Calculated properties

r2SCAN+rVV10 gives a surface Si atom (bonded to 4 Ni and Si, and to O of the adsorbate; level with the adsorbate-free surface's top heavy atom) beside intact adsorbed AlMe2(OiPr) on pristine NiSi(010) in the Pnma setting with b as the smallest lattice parameter (surface coverage 0.44 nm⁻²) (remark: the thin slab distorts; the surface is metastable, as it has a lower form; at best metastable, as a reacted form is lower) a shortest Si–Ni bond length of 2.26 Å, a longest Si-Ni bond distance of 2.38 Å, a length of the Si–Si bond of 2.50 Å and a Si–O(ads) bond length of 1.75 Å.